Computed values

single Pb atom on freestanding 1H-WS<sub>2</sub> monolayer with one S vacancy in the top S layer by r2SCAN+rVV10 (remark: this method missed its lab check) -> E<sub>sheet</sub> + E<sub>free</sub> atom − E<sub>sheet</sub>+atom at the most stable site 2.96 eV, E<sub>TS</sub> − E<sub>free</sub> atom for penetration through the sheet 5.83 eV, energy change on moving one Pb atom from the bulk to its most stable site 0.14 eV, ΔE<sub>TS</sub> for passing through the sheet (ref. bulk Pb) 8.93 eV, lowest-energy-site energy with respect to an adatom on the pristine monolayer -2.01 eV, saddle-point energy for permeation through the sheet, relative to an adatom on the pristine sheet 6.78 eV
TiN(001)/a-HfO<sub>2</sub>/TiN(001) MIM structure, N atom (bonded to 6 Ti at 1.97 to 2.46 Å; 2.1 Å from the defect's centre; 4.0 Å into the electrode from the electrode's outer plane) at interstitial O (3.2 Å into the electrode from the electrode's outer plane) in a stack by PBEsol ΔSCF on r2SCAN geometries (remark: atoms' shifts narrowly missed their lab check; one small model of the interface; the stack has a lower, rebuilt form) -> N 1s core-level shift relative to the same atom in the defect-free structure -0.72 eV, initial-state N 1s binding energy shift relative to the same atom in the defect-free structure -0.47 eV, N 1s chemical shift due to final-state effects, relative to the same atom in the defect-free system -0.25 eV
ZrCl<sub>4</sub> on the Si(100)-(2×1):Cl surface, one Cl on every dimer atom, coverage 0.85 per nm², intact by RPA@PBEsol//r2SCAN+rVV10 (remark: not checked against measurements) -> adsorption energy (negative if bound) -0.29 eV
amorphous multicomponent oxide with In, Ga and Zn cations in a mole ratio of 3:1:1, mean spectrum of 8 random O atoms, defect-free, quenched sample 4, 1 eV broadening, energy scale calibrated to ZnO's measured peak by r2SCAN with half a core hole (remark: such values missed their lab check; a learned potential made the glass) -> oxygen K-edge photoabsorption onset (defined by σ reaching 0.25 Mb) 531.61 eV, E<sub>centroid</sub> (O K-edge XAS, 528–548 eV) 538.64 eV, position of the 1st of 2 absorption peaks at the O K edge 533.9 eV, O K-edge photoabsorption peak location (no. 2 of 2) 537.6 eV
Me-amd loss from adsorbed Al(Me-amd)(CH<sub>3</sub>)<sub>2</sub>, giving Al(CH<sub>3</sub>)<sub>2</sub>* + Me-amd*, on Al/Ir-terminated IrAl(110), Me-amd: N,N'-dimethylacetamidinate by r2SCAN+rVV10//rev-vdW-DF2 (remark: this method puts whole depositions too far uphill) -> ΔE<sub>rxn</sub> (species adsorbed separately) -0.22 eV
Hf<sub>0.5</sub>Zr<sub>0.5</sub>O<sub>2</sub> (polar orthorhombic Pca2₁) doped with Yb on 12.5% of the cation sublattice and charge-balanced by vacancies on 3.12% of O sites, stress-free, one quasi-random Hf14Zr14Yb4O62 cell, lowest unconstrained path found for polarization reversal in 32 formula units by DFT (r2SCAN) (remark: not checked against measurements) -> polarization switching barrier 36.6 meV per formula unit
4H-SiC (P63mc), Fe on C's site, on the 2a site with 4 Si neighbours at a mean 1.89 Å, with the pure elements as reservoirs by hybrid DFT (HSE06) (remark: a hybrid suits this metal reservoir poorly; not checked against measurements) -> defect formation enthalpy with the Fermi energy at midgap 5.67 eV, q minimizing the formation energy E<sub>f</sub>(q) at E<sub>F</sub> = E<sub>g</sub>/2 above the VBM 1 e, formation energy at the VBM for charge state +3 2.61 eV, formation energy at the VBM for charge state +2 2.96 eV, formation energy at the VBM for charge state +1 4.10 eV, formation energy at the VBM for charge state 0 5.99 eV
CH2 adsorbed on bare Rh(111), coverage 1.01 per nm², intact by r2SCAN+rVV10 (remark: at best metastable, as a reacted form is lower in r2SCAN+rVV10) -> net QTAIM charge of the adsorbate -0.29 e, ΔWF on adsorption -0.26 eV, size of the Hirshfeld-partitioned spin moment on the adsorbed species 0.00 Bohr magnetons
I_Ru in RuAl(110) (Al/Ru-terminated, site depth 2.1 Å) by rev-vdW-DF2 (remark: this method missed its lab check on pure metals) -> substitution energy ΔE<sub>sub</sub> (I source: HI gas minus 0.5 H<sub>2</sub>, Ru sink: solid Ru) 2.87 eV, solute segregation energy (zero at the corresponding site 4.2 Å deep, negative where this site is more stable) -0.80 eV
pyridine adsorbed on amorphous Al2O3 with 7.2 OH per nm², coverage 0.90 per nm², intact by RPA@PBEsol//r2SCAN+rVV10 (remark: not checked against measurements; one small patch, and a learned potential made the glass; the surface is metastable, as it has a lower form) -> adsorption energy (negative if bound) -1.28 eV
LiTaO3 (R3c), LiNbO3-type structure, in hydrostatic tension by HSE06 on r2SCAN geometries (remark: on a coarse k-mesh that may miss the band edges) -> E<sub>g</sub> at the highest stress reached with r2SCAN 5.05 eV
the reaction TiF4* + H* → TiF3* + HF* on Al-terminated Al3Ti(110) by RPBE//rev-vdW-DF2 (remark: the saddle is only one stage's, and another may be higher; DFT didn't follow the whole path) -> E<sub>a</sub> relative to separately adsorbed reactants 1.91 eV
freestanding (100)-oriented Hf<sub>0.5</sub>Zr<sub>0.5</sub>O<sub>2</sub> thin film 5 cation layers thick, cut from the ferroelectric orthorhombic Pca2_1 phase, polar axis c, Hf and Zr in alternate planes, bare by one-shot HSE06 on r2SCAN+rVV10 orbitals and geometries (remark: not checked against measurements; the k-mesh can miss a band edge) -> bulk-referenced electron affinity (positive polarization face) 2.86 eV, E<sub>vac</sub> − E<sub>CBM</sub>(bulk) at the negative polar face 2.99 eV
model SiOCH: methylated a-SiO<sub>2</sub>, 2.8 Si-CH<sub>3</sub> nm⁻², 1.4 OH nm⁻², reaction [CO2]H* + RuO4 → [CO2]ORuO2(OH)* at a full inhibitor layer of HCOOH (bound by HCOOH + OH* → CHO2* + H2O; 1.4 per nm²), less one molecule per cell,, 1.45 nm² cell by HSE06-D3(BJ)//r2SCAN+rVV10 (remark: not checked against measurements; one patch of a glass that a learned potential made; the slab may have a lower form) -> ΔE‡ relative to the separated reactants 0.29 eV, activation energy from the adsorbed state 0.93 eV, reaction energy from the separated reactants to the adsorbed products -2.84 eV
gas-phase reaction Ir(iPr-amd)3 → Ir(iPr-amd)2 + iPr-amd, iPr-amd: N,N'-diisopropylacetamidinato by PBE0-D3(BJ) -> shortest Ir–N bond distance to the departing ligand in the reactant 2.080 Å, r<sub>max</sub>(Ir–N), leaving ligand, reactant 2.086 Å, total Mayer-Wiberg bond order to the leaving ligand 0.94, Bader fragment charge of the leaving ligand before dissociation -0.42 e, vertical electronic dissociation energy (unrelaxed fragments) 530 kJ/mol
initially bare amorphous HfO<sub>2</sub> surface at an adsorbed HF coverage of 7.5 nm⁻², removal of one surface atom as HfF4(g), 1.20 nm² cell by rev-vdW-DF2//r2SCAN+rVV10 (remark: not checked against measurements; a rebuilt layer, which a real surface needn't reach; an upper bound; one patch of a glass that a learned potential made) -> energy required for removal at the least strongly held site found, any ligands being taken from the surface 3.23 eV